## slab model of the orthorhombic Pbcn Hf0.5Zr0.5O2 (011) surface (free-standing, 8 cation layers), orientation given in the axes of a 4.9 × 5.7 × 5.2 Å cell, Hf planes alternating with Zr planes, both faces clean
r²SCAN+rVV10 results
remark: the same calculation in HSE06 missed its lab check; the k-mesh can miss a band edge
IP (bulk VBM, higher-vacuum-level side): 8.00 eV
ionization energy from the bulk VBM at the surface with the lower vacuum level: 7.72 eV